Formula & Space group & System & Theory & Remark & Specific surface energy [J/m2] \\
\hline
rhombohedral lanthanum cobalt silicide (La$_2$CoSi) & R3m, #160 & (11-20) facet, 4.0 Å thick film & DFT-r2SCAN & - & 0.9 \\
tetragonal intermetallic Zr$_5$TiZn$_4$ & P4/mmm, #123 & (110) facet, 9.2 Å thick film & HSE12 & doubtful: it includes the strain energy of another functional's geometry & 1.8 \\
rhombohedral beryllium zinc selenide (Be$_2$Zn$_3$Se$_5$) & R3m, #160 & (11-20) facet, 5.8 Å thick film & r²SCAN+SOC & doubtful: it includes the strain energy of another functional's geometry & 0.4 \\
tetragonal intermetallic YbAu$_2$ & I4/mmm, #139 & (110) facet, 10.3 Å thick film & PET-OMat-S (machine-learned potential) & - & 0.8 \\
LaIrSn & P-62m & (10-10) surface, 12.9 Å film & DFT-HSE06 & doubtful: it includes the strain energy of another functional's geometry & 1.2 \\
monoclinic magnesium mercury sulfide (MgHgS$_2$) & Cm, #8 & (010) facet, 10.3 Å thick film & SCAN+rVV10 & doubtful: it includes the strain energy of another functional's geometry & 0.5 \\
orthorhombic intermetallic TaRh$_2$ & Cmcm, #63 & (001) facet, 3.9 Å thick film & DFT-r2SCAN & - & 2.7 \\
rhombohedral intermetallic W$_7$Co$_6$ & R-3m, #166 & (10-11) facet, 12.2 Å thick film & DFT-PBEsol & - & 3.7 \\
rhombohedral intermetallic Mg$_4$Au$_2$Sn & R-3m, #166 & (0001) facet, 7.7 Å thick film & DFT-r2SCAN & - & 0.8 \\
monoclinic strontium vanadium oxide (SrV$_2$O$_6$) & C2/c, #15 & (001) facet, 8.4 Å thick film & PBEsol+U & doubtful: it includes the strain energy of another functional's geometry & 0.5 \\
tetragonal intermetallic Fe$_3$RhCo$_2$ & P4/mmm, #123 & (110) facet, 6.0 Å thick film & PET-OMat-S (machine-learned potential) & - & 2.2 \\
monoclinic Sr$_5$N$_2$S$_2$ & C2/m, #12 & (100) facet, 11.3 Å thick film & DFT-PBEsol & - & 0.4 \\
Ag2CuSbTe4 & I-42m & (100) surface, 6.2 Å film & SevenNet-l3i5 (machine-learned potential) & - & 0.3 \\
rhombohedral lanthanum bismuth sulfide (La$_2$BiS) & R-3m, #166 & (11-20) facet, 10.9 Å thick film & r²SCAN+SOC & doubtful: it includes the strain energy of another functional's geometry & 0.9 \\
rhombohedral intermetallic Co$_3$Cu$_2$Al$_2$ & R3m, #160 & (11-20) facet, 3.9 Å thick film & EAM (force field) & - & 1.7 \\
tetragonal Sr$_2$Zr$_2$Sb$_2$OF$_2$ & I4/mmm, #139 & (100) facet, 6.5 Å thick film & SevenNet-0 (machine-learned potential) & - & 0.7 \\
InSnSb & P63mc & (11-20) surface, 6.4 Å film & DFT (LDA) & doubtful: it includes the strain energy of another functional's geometry & 0.4 \\
Sc2SiS & R-3m & (11-20) surface, 7.4 Å film & DFT (LDA) & doubtful: it includes the strain energy of another functional's geometry & 1.6 \\
TaWMo2 & Immm & (010) surface, 6.7 Å film & DFT (LDA) & doubtful: it includes the strain energy of another functional's geometry & 3.4 \\
rhombohedral tantalum niobium tungsten carbide (TaNb$_2$WC$_4$) & R3m, #160 & (11-20) facet, 7.8 Å thick film & PET-OMat-S (machine-learned potential) & - & 2.5 \\
tetragonal intermetallic TaRhNiCu & I-4m2, #119 & (100) facet, 3.8 Å thick film & SevenNet-l3i5 (machine-learned potential) & - & 1.8 \\
orthorhombic zirconium cobalt silicide (Zr$_2$Co$_3$Si$_4$) & Cmce, #64 & (110) facet, 7.2 Å thick film & DFT-r2SCAN & - & 2.3 \\
tetragonal intermetallic La$_9$Ga$_4$ & I4/m, #87 & (101) facet, 4.7 Å thick film & DFT-HSE06 & doubtful: it includes the strain energy of another functional's geometry & 0.9 \\
cubic sodium molybdenum fluoride (NaMoF$_6$) & Fm-3m, #225 & (001) facet, 12.5 Å thick film & DFT-r2SCAN & doubtful: the run may have ended in a false, metastable or unconverged electronic or spin state & 0.0 \\